DFT results

RPBE on r2SCAN geometries gives vacancy-mediated migration of vanadium in tantalum diboride (TaB2) in P6/mmm, hexagonal (Ta-site substitutional–vacancy pair, vacancy also on the Ta site) a V magnetic moment in the lowest-energy configuration of 0.65 Bohr magnetons.